r2SCAN with HSE06 band edges gives Pt on Ti's site in anatase TiO2 (I41/amd) (in the growth that favours it most, with chemical potentials relative to the elements of 0 eV for Pt and -7.8 eV for Ti) (remark: not checked against measurements) a formation energy with the Fermi level at midgap of 1.45 eV.
r2SCAN+rVV10 gives polar orthorhombic HfO₂ with Ce substituting for 12.5% of the cations ((111) film, +2% biaxial strain, Hf₂₈Ce₄O₆₄ SQS cell, single domain, axis 1 = long axis, axis 3 ∥ P (fluorite reference)) (remark: not checked against measurements) a piezoelectric coefficient e33 of -1.54 C m⁻², a piezoelectric coefficient e31 of -2.46 C m⁻², a piezoelectric coefficient e32 of -1.58 C m⁻², a piezoelectric coefficient e15 of -0.39 C m⁻² and a piezoelectric coefficient e24 of 0.60 C m⁻².
r2SCAN gives an O atom (bonded to 1 In and 2 Zn; 3.10 Å from the defect) at an O vacancy holding two H (charge 0; as two H on metals; the missing O was bonded to 2 In and 2 Zn; nearest metals Zn at 1.8 Å, In at 2.2 Å, In at 2.4 Å, Zn at 3.0 Å and Ga at 3.4 Å) in a-InGaZnO (In:Ga:Zn = 1:1:2) (remark: not checked against measurements; a learned potential made the glass; with the core hole its sign may differ) an initial-state O 1s core-level shift (CLS) from the mean O binding energy in the defect-free film of -0.68 eV and a change in the atom's initial-state O 1s binding energy on introducing the defect of -0.01 eV.
r2SCAN+rVV10 predicts that the reaction Ru(EtCp)2 → C14H17Ru* + H* (by C-H scission; Ru(EtCp)2 = bis(ethylcyclopentadienyl)ruthenium) at a full inhibitor layer of acetylacetone (enol) (bound by Hacac → C5H7O2* + ½ H2; 3.3 per nm²), less one molecule per cell, on bare Mo(110) (1.54 nm² cell) (remark: not checked against measurements; an unconfirmed saddle) has an apparent activation energy relative to the separated reactants of 0.78 eV, a reaction barrier from the adsorbed state of 1.64 eV and a transition-state energy difference between the inhibited and uninhibited surfaces (inhibited − uninhibited, each at its best site) of 3.87 eV.